Computed values

With hybrid DFT (HSE06), we obtain for intermetallic Ag₃Cu (I4/mmm) (remark: doubtful: it includes the strain energy of another functional's geometry) a formation energy per atom of 0.06 eV atom⁻¹.